La2Mo2O7 [I4_1/a] by r2SCAN+U -> net magnetic moment μ 0.36 μB/atom
YMn3Cu2 [P6/mmm] by r2SCAN (remark: the magnetic order is undecided) -> net magnetic moment μ 0.60 μB/atom
Au2P2S6 [R-3m] by r2SCAN -> net magnetic moment μ 0.00 μB/atom
YMg3AsP2 [P2_1/m] by r2SCAN+rVV10 -> net magnetic moment μ 0.00 μB/atom
Ho2CrO5 [Pnma] by r2SCANh (remark: 4f moments left out) -> net magnetic moment μ 0.00 μB/atom
SrIn2ZrN4 [R-3m] by r2SCAN -> net magnetic moment μ 0.00 μB/atom
CoGaB [Immm] by r2SCAN (remark: the magnetic order is undecided) -> net magnetic moment μ 0.00 μB/atom
Nb5CuB3 [P3m1] by r2SCAN -> net magnetic moment μ 0.00 μB/atom